{"compound": "conversion of adsorbed CH3CH2C(O)CHCHCCH and adsorbed oxygen into adsorbed CH3CHC(O)CHCHCCH and adsorbed OH on Mo(110)", "method": "rev-vdW-DF2", "remark": "this method missed its lab check; the barrier may be too low, as DFT didn't follow the whole path", "activation energy relative to the separately adsorbed reactants [eV]": 1.61}
{"compound": "rock salt-type Al0.83Sc0.17N:La (2.08% of cations)", "system": "0 GPa, Al39Sc8LaN48 quasirandom supercell, single configuration", "method": "r2SCAN+rVV10", "V per cation [Å³]": 18.10}
{"compound": "HfO2:Ce (Pca2₁, Ce on 6.25% of cation sites)", "system": "+1% biaxially strained (111) film, disorder represented by a single Hf30Ce2O64 SQS, concerted polarization flip, polar and spacer layers exchanging roles", "method": "PBEsol", "remark": "not checked against measurements", "energy of the switched state referenced to the as-built state, dopants staying on the same sites [meV per formula unit]": 0.0, "Ps = ΔP/2 along the c axis [μC/cm2]": 49.6}
{"compound": "antiparallel bilayer of H-MoTe2 in AbA CbC stacking", "system": "stacking listed bottom to top, anions in uppercase", "method": "HSE06-D3(BJ) on r2SCAN+rVV10 geometries", "remark": "not checked against measurements; sensitive to the layer spacing, which this method didn't relax", "energy relative to AbA BaB stacking [meV per unit cell]": 68.24}
{"compound": "H-free a-SiO_xC_y with 9 at.% C (cell composition Si42C10O64)", "system": "one CH4 molecule, bottleneck geometry for a single cell: centre to nearest atom of the empty glass 2.44 Å, ring composition 9 Si and 9 O, shortest guest–glass separation H···O 2.21 Å", "method": "transition-state theory on r2SCAN+rVV10", "remark": "not checked against measurements; the glass is a bond-switching model; may hold only below about 10^5 Pa; uncertain by an order of magnitude or more; a real film may be far more permeable", "decimal logarithm of the permeability P (mol m⁻¹ s⁻¹ Pa⁻¹) of that simulation cell in the dilute-gas limit at 25 °C": -27.4}
{"compound": "a-SiO2 with an OH site density of 4.1 sites/nm²", "system": "reaction O-H* + Ru(tmm)(CO)3 → O-Ru(CO)3(tmm·H)* (Ru(tmm)(CO)3 = tricarbonyl(trimethylenemethane)ruthenium) at a full inhibitor layer of HCOOH (bound by HCOOH + OH* → CHO2* + H2O; 4.1 per nm²), less one molecule per cell,, 1.45 nm² periodic slab model", "method": "r2SCAN+rVV10", "remark": "not checked against measurements; one patch of a glass that a learned potential made; the slab has a lower form", "apparent barrier (transition state vs. separated reactants) [eV]": 0.72, "activation energy Ea referenced to the adsorbed state [eV]": 1.32, "inhibitor-induced shift in transition-state energy (inhibited minus uninhibited surface, each at its best site) [eV]": 0.55, "ΔE_rxn (separated reactants → adsorbed products) [eV]": -0.19}
{"compound": "cubic Al2Ca", "space_group": "Fd-3m, No. 227", "system": "substitutional Ca on the Al sublattice paired with a single Al vacancy", "method": "RPBE", "remark": "the same calculation in r2SCAN missed its lab check on diffusion in compounds", "activation barrier for hopping [eV]": 0.98, "sum of defect formation energy and migration barrier, stoichiometric crystal at 300 °C [eV]": 3.58}
{"compound": "4H-carborundum", "system": "O–N complex (O_C–N_C), 4H, q = +1, C site (4 × Si at 1.89 Å)", "method": "r2SCAN", "remark": "such values missed their lab check", "initial-state C 1s core-level binding-energy shift relative to the perfect crystal, averaged over 2 atoms 2.5 Å from the defect center [eV]": 0.40, "initial-state C 1s core-level binding-energy shift relative to the perfect crystal, averaged over 2 atoms 3.5 Å from the defect center [eV]": 0.70, "initial-state C 1s BE shift vs. pristine bulk (one atom, 3.7 Å from defect center) [eV]": 0.24, "initial-state C 1s BE shift vs. pristine bulk (one atom, 3.8 Å from defect center) [eV]": 0.26, "initial-state C 1s core-level binding-energy shift relative to the perfect crystal, averaged over 2 atoms 4.1 Å from the defect center [eV]": 0.53, "initial-state C 1s BE shift vs. pristine bulk (one atom, 4.4 Å from defect center) [eV]": 0.20}
{"compound": "amorphous In-Ga-Zn oxide (In:Ga:Zn = 1:1:4)", "system": "O atom (neighbours Ga at 1.83 Å (which has 4 O), Zn at 1.92 Å (4 O), Zn at 1.98 Å (4 O)), defect-free, quenched sample 2, 1 eV broadening, energy scale calibrated to ZnO's measured peak", "method": "r2SCAN with half a core hole", "remark": "such values missed their lab check; a learned potential made the glass", "oxygen K-edge photoabsorption onset (defined by σ reaching 0.25 Mb) [eV]": 532.28, "center of mass of the O K-edge XAS spectrum between 528 and 548 eV [eV]": 538.77, "position of the 1st of 2 absorption peaks at the O K edge [eV]": 534.5, "energy of the 2nd of 2 maxima in the oxygen K-edge X-ray absorption spectrum [eV]": 536.8}
{"compound": "the gas-phase dissociation MoCl(CO)3 → MoCl(CO)2 + CO", "method": "CCSD(T)//ωB97X-D3(BJ)", "remark": "not checked against measurements; a ground state's spin is unsure", "BDE(0 K) [eV]": 1.85}
{"compound": "low-density a-InGaZnO4 model with ρ = 5.53 g·cm⁻³", "system": "In atom (bonded to 5 O; 3.66 Å from the defect) at an O vacancy holding one H (charge +1; as H on metal; the missing O was bonded to 3 Ga and 1 Zn; nearest metals Ga at 2.1 Å, Zn at 2.2 Å, Ga at 2.4 Å, Ga at 2.5 Å and Ga at 3.1 Å)", "method": "r2SCAN", "remark": "not checked against measurements; a learned potential made the glass; the structure isn't a minimum in HSE06; without the cell's charged background, about 0.2 eV higher per unit of positive charge; with the core hole its sign may differ", "initial-state In 1s core-level binding energy shift relative to the In average in the defect-free film [eV]": 0.34, "In 1s binding energy shift in the initial-state approximation, relative to the same atom without the defect [eV]": 0.43}
{"compound": "corundum (aluminium oxide)", "system": "vacancy–Si complex (V_Al–Si_Al), charge 0, spin 1, about C1 symmetry, nucleus: Al with 6 O at 1.84 to 1.99 Å, 1.87 Å from the atom with the most spin, mean of 2 alike", "method": "DD-PBE0 on HSE06 geometries", "²⁷Al quadrupolar coupling constant [MHz]": -1.94, "net spin within the atom's Voronoi cell [electrons]": -0.004}
{"compound": "wurtzite zinc monoxide", "system": "N interstitial (N_i), net magnetization 1 μB (q = +2), 2 μB (q = +1), metastable geometry for q = +2", "method": "DD-r2SCAN", "remark": "one charge is never the lowest (negative U); such barriers missed their lab check, and real ones can be far lower", "classical hole capture barrier at charge +1 from the configuration coordinate diagram [eV]": 0.20}
{"compound": "SiO2/Si(001) interface with a nearby oxygen vacancy", "system": "site with 2 bonded Si neighbours, 0.2 Å into Si from interface 2", "method": "TASK", "remark": "one site in one model; the same calculation in HSE06 missed its lab check", "effective electron correlation energy, U_eff, of the defect in charge state +1 [eV]": -1.09}
{"compound": "an isolated pair of neutral K and Ti atoms", "system": "lowest electronic state found, relative to the separate atoms", "method": "scalar-relativistic PBE0", "remark": "not checked against measurements", "interatomic potential energy U(r) at r = 0.5 Å [eV]": 885.9, "interatomic potential energy U(r) at r = 0.6 Å [eV]": 530.2, "interatomic potential energy U(r) at r = 0.7 Å [eV]": 323.5, "interatomic potential energy U(r) at r = 0.8 Å [eV]": 195.5, "interatomic potential energy U(r) at r = 0.9 Å [eV]": 123.3, "interatomic potential energy U(r) at r = 1 Å [eV]": 82.94}
{"compound": "t-ZrO2 (110) slab in vacuum (P42/nmc, 6 cation layers)", "system": "reference cell for hkl: 3.6 × 3.6 × 5.2 Å, adsorbate loading per face: 1 NH3 per 26 Å²", "method": "r2SCAN+rVV10", "remark": "not checked against measurements; it may have no barrier to the lower form; sensitive to the arrangement of H; only metastable", "mean bond distance of OH bridging 2 cations on the side with the lower vacuum level [Å]": 2.14, "average Bader charge of OH bonded to 2 cations on the surface with the lower vacuum level [e]": -0.67}
{"compound": "gaseous Fe(dmae)2", "system": "dmae: 2-dimethylaminoethoxo", "method": "PBE0-D3(BJ)", "remark": "a ground state's spin is unsure", "d(Fe-O), centre to ligand [Å]": 1.874, "d(Fe-N), centre to ligand [Å]": 2.225, "central Fe atomic charge from intrinsic atomic orbitals [e]": 1.24, "net Bader charge on the Fe center [e]": 1.32}
{"compound": "gas-phase reaction [MgH2]2 → 2 MgH2", "method": "CCSD(T)//PBE0-D3(BJ)", "remark": "not checked against measurements", "dissociation enthalpy (T = 298 K) [kJ/mol]": 133.8}
{"compound": "HF2⁻-induced rupture of the Si–C bond of Si(CH2SiH3)(OH)2-CH2SiH3 (a molecular model of SiC or SiCO) in aqueous media", "system": "3 further explicit waters, etchant at 1 mol/L, an alternative to the lowest path found, dissociative path", "method": "ωB97M-V/C-PCM//B3LYP-D4", "remark": "this method missed its lab check; rough, as a constrained structure stands in for a saddle", "ΔG‡(25 °C, largest rise from reactants or any earlier minimum) [kJ/mol]": 176.5}
{"compound": "gaseous tBuCHO", "system": "name: 2,2-dimethylpropanal", "method": "binary-encounter-Bethe (BEB) theory on Hartree-Fock orbitals with an ωB97M-V threshold", "peak electron-impact total ionization cross section (TICS) [Å²]": 13.4}
{"compound": "the aqueous equilibrium [GaF(H2O)5]²⁺ + F⁻ ⇌ [GaF2(H2O)4]⁺ + H2O", "method": "PBE0-D3(BJ)/SMD//B3LYP-D4 with no outer waters", "remark": "the same calculation in ωB97M-V/SMD missed its lab check; the method's mean absolute error on like measurements is 8.8 log units", "log10 of the association constant at 25 °C": 22.8}
{"compound": "cubic diamond (carbon)", "system": "substitutional Bi (Bi_C), +1 charge state, 1 × 10²⁰ defects per cm³, excluding phonon scattering by free carriers", "method": "HSE06 (partly with r2SCAN force constants) + T-matrix and Boltzmann transport", "remark": "the same calculation in r2SCAN missed its lab check on dopants that give free carriers; from a small supercell, whose images affect the defect strongly", "lattice thermal conductivity at room temperature with defect scattering from the mass difference only [W/(m K)]": 515, "LTC at room temperature with the defect modelled solely by changes in interatomic force constants [W/(m K)]": 980}
{"compound": "the gas-phase reaction AlEt → Al + Et", "method": "PBE0-D3(BJ)", "remark": "not checked against measurements", "BDE at 298 K [kJ/mol]": 260.4, "reaction entropy at 298 K and 1 bar [J/(mol K)]": 131}
{"compound": "InAs (F-43m) with Si on 6.25% of the In sites (1.1×10²¹ cm⁻³)", "system": "periodic array of neutral dopants, at the undoped r2SCAN+rVV10 lattice, no spin-orbit coupling", "method": "HSE06 on r2SCAN geometries", "remark": "not checked against measurements", "electron–dopant coupling strength (RMS matrix element × cell volume, Δk = 1.03 Å⁻¹, 1.19 eV from the CB edge) [eV Å³]": 62}